{"formula": "monoclinic Bi₂O₃(101̄) contacted by orthorhombic ScSi(010)", "xc": "r2SCAN+rVV10 with HSE06 band edges", "remark": "this method failed a lab check: a barrier's change between two metals on one substrate", "electron barrier [eV]": 1.12, "hole barrier [eV]": 1.94}
{"formula": "trigonal Ag₂BaS₂(0001)/cubic InP(111)B", "xc": "r2SCAN+rVV10", "work of separation [J/m²]": 1.47, "shortest distance across [Å]": 2.45, "interface dipole [eV]": -0.727}
{"formula": "P63/mmc Ti(0001) on 6H SiC(10-10)", "xc": "r2SCAN+rVV10", "shortest distance across [Å]": 2.24, "interface dipole [eV]": 0.123}
{"formula": "rhombohedral B₆P(101̄1)/tetragonal MgH₂(100)", "xc": "r2SCAN+rVV10", "work of separation [J/m²]": 3.73, "shortest distance across [Å]": 1.20, "interface dipole [eV]": 2.00}
{"formula": "monoclinic Ba₂Bi₂O₅", "sg": "P2₁/c", "xc": "r²SCAN", "energy of formation [eV per atom]": -2.09}
{"formula": "Pm-3m Sc3InN(110) on P21/c LaTaO4(100)", "xc": "r2SCAN+rVV10", "remark": "this method failed a lab check: work of separation", "work of separation [J/m²]": 1.58}
{"formula": "hexagonal Zr₃Al₃C₅(0001)/tetragonal MgSiAs₂(100)", "xc": "r2SCAN+rVV10", "shortest distance across [Å]": 2.05, "interface dipole [eV]": -1.30}
{"formula": "a-AlBO₃/GaN interface", "xc": "r²SCAN", "remark": "a learned potential made the glass", "insulator density [g/cm³]": 2.27, "insulator's optical permittivity": 2.31}
{"formula": "δ-Ni₂Si(101)/tetragonal NiF₂(110)", "xc": "r2SCAN+rVV10", "remark": "this method failed a lab check: work of separation", "work of separation [J/m²]": 0.908}
{"formula": "orthorhombic CaAg(001)/fcc Cu(111), fit 4", "xc": "r2SCAN+rVV10", "work of separation [J/m²]": 2.28, "shortest distance across [Å]": 2.53, "contact potential [eV]": -1.68}
{"formula": "Cmcm Sr2Ta2O7(010) on I-42d CuInS2(110)", "xc": "r2SCAN+rVV10", "work of separation [J/m²]": 0.870, "shortest distance across [Å]": 2.19, "interface dipole [eV]": -1.28}
{"formula": "cubic PbS(100)/tetragonal Ga₂AsP(100) [zincblende (110)]", "xc": "r2SCAN+rVV10", "work of separation [J/m²]": 0.448, "shortest distance across [Å]": 2.34, "interface dipole [eV]": -0.888}